| Compound | System | Theory | Remark | Shortest bond from adsorbate Cl to surface Ti [Å] | Largest change in Ta-Cl bond length on adsorption [Å] |
|---|---|---|---|---|---|
| TaCl5 + bare rutile TiO2(110) system | not dissociated, surface concentration 0.87E14 cm-2 | r²SCAN+rVV10 | at best metastable, as a reacted form is lower in r2SCAN+rVV10 | 2.87 | 0.042 |